Simulation summary

PET-OMAD-S (machine-learned potential) run on AlIn2PAs2 [Pm, #6] finished: G_VRH = 28.87 GPa, isotropic Young's modulus in the Voigt–Reuss–Hill (VRH) scheme = 74.93 GPa, Hill-averaged Poisson ratio = 0.298, estimated Vickers hardness (empirical correlation) = 4.359 GPa, longitudinal wave speed cL in a polycrystal = 4.589 km s⁻¹, transverse elastic wave velocity in the polycrystal = 2.463 km s⁻¹